Task: estimate the SevenNet-0 (machine-learned potential) result for ordered GaAs0.5Sb0.5 (P3m1, No. 156).
Answer: enthalpy of formation -0.22 eV atom⁻¹